{"compound": "rock-salt lithium chloride", "space_group": "Fm-3m, no. 225", "method": "PET-OMAD-S (machine-learned potential)", "K_0 [GPa]": 34, "observed": "bulk modulus = 29.7 GPa (ultrasonic)"}
{"compound": "AgPd2FeO4 (silver palladium iron oxide)", "space_group": "C2/m, no. 12", "method": "CHGNet 0.3.0 (machine-learned potential)", "K_0 [GPa]": 71}